First-principles data

amorphous GeSe, reaction Ge-Ge + NH3 → Ge-NH2 + H-Ge of one molecule with one Ge-Ge bond, at one 2.6 Å bond picked as typical, with the attacked Ge bonded to 3 Se and 1 Ge, and the leaving Ge to 2 Se and 1 Ge at angles of 94° and 103° to the bond, with the molecule beside it, before it reacts
functional: r²SCAN+rVV10
remark: a learned potential made the glass; other bonds change too
attacked germanium to leaving germanium distance: 2.61 Å
distance of the molecule's nitrogen atom from the attacked germanium atom: 3.90 Å
N(molecule)–H(transferred) distance: 1.02 Å
r(leaving Ge···transferred H): 3.06 Å